Q: What does TASK give for GaAlAsBi in Pmc2_1 (at the lattice parameters of GaAlAsSb)?
A: The calculated smallest direct gap is 0.487 eV.

Task: estimate the HSEsol result for KTiF5 in Immm.
Answer: calculated smallest direct gap 6.306 eV